First-principles data

Formula, Symmetry, Functional, Remark, Result
tetragonal HfZn₃, "P4/mmm, #123", r2SCAN, -, "density of states within about 0.2 eV of the Fermi level 0.399 states/eV per atom; Drude plasma energy (mean over directions) 6.172 eV; Drude plasma energy (in the basal plane) 6.357 eV; Drude plasma energy (along c) 5.784 eV; resistivity times mean free path, ρλ (mean over directions) 10.30 10⁻¹⁶ Ω m²; resistivity times mean free path, ρλ (in the basal plane) 9.557 10⁻¹⁶ Ω m²"
HfSn3S6Se2, R-3m, r2SCAN, doubtful, hole mass (harmonic mean over directions) 0.934 m_e
orthorhombic PdSbAs, "Pmn2₁, #31", r2SCAN, -, density 7.868 g/cm³; mean distance to the nearest neighbour 2.556 Å; lattice constant a 3.951 Å; lattice constant b 5.119 Å; lattice constant c 6.325 Å; mean distance from the Pd site to its 6 nearest neighbours 2.604 Å
rhombohedral PdF₃, "R3̄c, #167", PBEsol, -, density of states within about 0.2 eV of the Fermi level 0.705 states/eV per atom